We ran PBEsol ΔSCF on r2SCAN+rVV10 geometries on a Cl atom (bonded to B; accepting an H bond from O; one of 3 alike) of intact adsorbed BCl3 on amorphous SiO2 with 4.1 OH per nm² (coverage 0.69 per nm²) (remark: not checked against measurements; one small patch, and a learned potential made the glass; the surface is metastable, as it has a lower form) and found that its core-level Cl 2p3/2 binding-energy shift (relative to Cl bonded to B in gaseous BCl3) is -1.71 eV. When a Cl atom (bonded to Hf, and to Mo of the surface) of intact adsorbed HfCl4 on (110) surface of molybdenum with a 2×1 superstructure of oxygen in threefold hollows at half-monolayer coverage (θ = 0.89 nm⁻²) is calculated with PBEsol ΔSCF on r2SCAN+rVV10 geometries (remark: not checked against measurements; at best metastable, as a reacted form is lower), the core-level Cl 2p3/2 binding-energy shift (relative to Cl bonded to Hf in gaseous HfCl4, after adding the adsorbate-free surface's work function) is -2.01 eV. We ran PBEsol ΔSCF on r2SCAN+rVV10 geometries on a Cl atom (bonded to 3 Ru of the surface) of reacted HCl (split into Cl (on Ru) and H (on Ru)) on Ru(0001)-(2×2) with 0.25 ML of O in hcp sites (θ = 0.99 nm⁻²) (remark: not checked against measurements; other products may be lower) and found that its core-level Cl 2p3/2 binding-energy shift (relative to Cl bonded to H in gaseous HCl, after adding the adsorbate-free surface's work function) is -3.43 eV. We ran PBEsol ΔSCF on r2SCAN+rVV10 geometries on a Cl atom (bonded to Si; one of 2 alike) of intact adsorbed SiHCl3 on clean α-Al2O3(0001) surface (θ = 0.73 nm⁻²) (remark: not checked against measurements; at best metastable, as a reacted form is lower; a bond of the surface opens) and found that its core-level Cl 2p3/2 binding-energy shift (relative to Cl bonded to Si in gaseous SiHCl3) is -1.53 eV.